Computed values

According to HSE06, BaCa₃O₄ (space group Cmmm, #65) (at 3 gigapascals) has a cell volume per atom of 15.3 Å³/atom.
At the LDA level, InSbS3 (space group P3m1) shows a cell volume per atom of 22.5 Å³/atom.
According to r²SCAN, Pr₂ZnSi (space group P4/mmm, #123) has a cell volume per atom of 24.4 Å³/atom.
According to WC, CuAu-ordered Ga₂PAs ((001)-plane biaxial strain: +2%) has a cell volume per atom of 22.2 Å³/atom.
At the LDA level, NiAgCu₂ (space group P2/m, #10) ((100)-plane biaxial strain: +1%) shows a cell volume per atom of 12.1 Å³/atom.
According to r2SCAN+SOC, Nb₄Ta₃Mo₂ (space group P3̄m1, #164) (at 2 gigapascals) has a cell volume per atom of 17.2 Å³/atom.
According to r²SCAN, Ti₂SiN (space group R3̄m, #166) has a cell volume per atom of 12.5 Å³/atom.
According to HSE12, W₂Co₃Cu (space group R3̄m, #166) has a cell volume per atom of 12.7 Å³/atom.